Crystal  Symmetry  Case  Functional  Result
rhombohedral AuPd(11-20) surface  R-3m, #166  8.5 Å thick film  PET-OMAD-S (machine-learned potential)  surface energy γ 1.6 J m-2
trigonal Cd2MgSeTe2(11-20) surface  P3m1, #156  6.8 Å thick film  HSE06@PBE  ionization potential 6.0 eV